compound  space group  method  remark  formation energy [eV atom⁻¹]  experimental value
SnHfSr2O6  P4/mmm  MACE-MPA-0+D3(BJ) (machine-learned potential)  -  -3.05  -
cubic perovskite lead metastannate  -  LDA  -  -1.64  -
Mo2Re2S7Se  P3m1  PBE+rVV10L  doubtful: it includes the strain energy of another functional's geometry  -0.61  -
CuPtGe2  Pnnm  GGA-PBE  -  -0.17  -
ZrSiO4 (zirconium silicate)  C2  GGA-PBE  -  -3.02  ZrSiO4 (phase not stated): formation enthalpy -2036 kJ/mol (298 K)
MoZr3Si4  Pm  r²SCAN  doubtful: it includes the strain energy of another functional's geometry  -0.74  -
NiAuPd2Ge2  P-6m2  r²SCAN  doubtful: it includes the strain energy of another functional's geometry  -0.09  -
ordered Zr0.2Ti0.8N  R-3m  PET-OMat-S (machine-learned potential)  -  -1.76  -